ωB97M-V//ωB97X-D3(BJ) gives the gas-phase dissociation ScMe2⁻ → ScMe + CH3⁻ (remark: not checked against measurements; spin-contaminated) a dissociation energy D_0 of 3.21 eV.